Calculated properties

Mn23B3C3 (space group R3m) by r2SCAN => mean net atomic charge of Mn from Bader analysis 0.35 e, mean net atomic charge of B from Bader analysis -1.13 e, mean net atomic charge of C from Bader analysis -1.52 e
monoclinic Pd4AuBi2 (space group C2/m, monoclinic) by r2SCAN => mean net atomic charge of Pd from Bader analysis -0.21 e, mean net atomic charge of Au from Bader analysis -0.35 e, mean net atomic charge of Bi from Bader analysis 0.60 e
orthorhombic Fe3Pt2 (space group Fdd2, orthorhombic) by r2SCAN => mean net atomic charge of Fe from Bader analysis 0.63 e, mean net atomic charge of Pt from Bader analysis -0.94 e
orthorhombic Y6PdS4 (space group Cmcm, orthorhombic) by r2SCAN => mean net atomic charge of Y from Bader analysis 1.60 e, mean net atomic charge of Pd from Bader analysis -2.73 e, mean net atomic charge of S from Bader analysis -1.71 e
triclinic RbHg2InF8 (space group P-1, triclinic) by r2SCAN => mean net atomic charge of Rb from Bader analysis 0.92 e, mean net atomic charge of Hg from Bader analysis 1.33 e, mean net atomic charge of In from Bader analysis 2.19 e, mean net atomic charge of F from Bader analysis -0.72 e
Y2FeSi2 (space group C2/m) by r2SCAN => mean net atomic charge of Y from Bader analysis 1.56 e, mean net atomic charge of Fe from Bader analysis -0.38 e, mean net atomic charge of Si from Bader analysis -1.37 e
monoclinic Fr2(NH3)H2 (space group Cm, monoclinic) by r2SCAN => mean net atomic charge of Fr from Bader analysis 0.80 e, mean net atomic charge of N from Bader analysis -1.29 e, mean net atomic charge of H from Bader analysis -0.06 e
La2Cu4AuGe3 (space group P-4m2) by r2SCAN => mean net atomic charge of La from Bader analysis 1.58 e, mean net atomic charge of Cu from Bader analysis -0.19 e, mean net atomic charge of Au from Bader analysis -0.75 e, mean net atomic charge of Ge from Bader analysis -0.55 e
tetragonal La2SF4 (space group P42/mnm, tetragonal) by r2SCAN => mean net atomic charge of La from Bader analysis 2.26 e, mean net atomic charge of S from Bader analysis -1.30 e, mean net atomic charge of F from Bader analysis -0.80 e
rhombohedral Cd3InCr8S16 (space group R3m, rhombohedral) by r2SCAN => mean net atomic charge of Cd from Bader analysis 0.93 e, mean net atomic charge of In from Bader analysis 1.29 e, mean net atomic charge of Cr from Bader analysis 1.41 e, mean net atomic charge of S from Bader analysis -0.96 e
orthorhombic K2PtS2 (space group Immm, orthorhombic) by r2SCAN => mean net atomic charge of K from Bader analysis 0.80 e, mean net atomic charge of Pt from Bader analysis 0.06 e, mean net atomic charge of S from Bader analysis -0.83 e
tetragonal Ba2ScZn3Sn4 (space group P-4m2, tetragonal) by r2SCAN => mean net atomic charge of Ba from Bader analysis 1.24 e, mean net atomic charge of Sc from Bader analysis 1.43 e, mean net atomic charge of Zn from Bader analysis -0.13 e, mean net atomic charge of Sn from Bader analysis -0.88 e
ZnHfN2 (space group P3m1) by r2SCAN => mean net atomic charge of Zn from Bader analysis 1.08 e, mean net atomic charge of Hf from Bader analysis 2.43 e, mean net atomic charge of N from Bader analysis -1.75 e
Sn4TeSe3 (space group Pm) by r2SCAN+rVV10 => mean net atomic charge of Sn from Bader analysis 0.81 e, mean net atomic charge of Te from Bader analysis -0.66 e, mean net atomic charge of Se from Bader analysis -0.87 e
Ag2O (space group Ibam) by r2SCAN => mean net atomic charge of Ag from Bader analysis 0.50 e, mean net atomic charge of O from Bader analysis -1.01 e
orthorhombic NiSeO3 (space group Pnma, orthorhombic) by r2SCAN+U => mean net atomic charge of Ni from Bader analysis 1.37 e, mean net atomic charge of Se from Bader analysis 2.08 e, mean net atomic charge of O from Bader analysis -1.15 e